Simulation summary

| Compound | Symmetry | Method | Remark | Result |
|---|---|---|---|---|
| Ag<sub>2</sub>Mg<sub>7</sub> | #164 | r2SCAN | - | shear modulus 21.4 GPa; Young's modulus 56.1 GPa; Poisson ratio 0.31; density 3.53 g/cm³; hydrostatic bulk modulus 49.1 GPa; universal anisotropy index 4.6 |
| IrTaTiV | #216 | r2SCAN | - | site moments (Ti) -0.23 μB; site moments (Ta) -0.12 μB; site moments (V) 1.17 μB; site moments (Ir) 0.06 μB |
| AlLa<sub>4</sub>Te<sub>3</sub> | #13 | r2SCAN+rVV10 | - | volume 34 Å³/atom |
| Ag6MgF12 | R-3 | r2SCAN | - | plasma frequency 0.61 eV; rms Fermi velocity 0.81 ×10⁵ m/s; resistivity times mean free path 116 ×10⁻¹⁶ Ω m²; lowest plasma frequency 0.57 eV; highest plasma frequency 0.69 eV; resistivity times mean free path along best axis 97.0 ×10⁻¹⁶ Ω m² |
| LaIrIn2 | Cmcm | r2SCAN | - | mean Bader basin volume (La) 22.6 Å³; mean Bader basin volume (Ir) 25.9 Å³; mean Bader basin volume (In) 22.5 Å³ |
| Mn2O3Br | Pnma | r2SCAN+U | - | calculated band gap 0.7 eV |
| Ca<sub>2</sub>PtZn | #38 | r2SCAN | - | formation energy -0.7 eV/atom |
| Ni<sub>2</sub>Zr<sub>3</sub> | #127 | r2SCAN | elastically unstable | density 7.31 g/cm³ |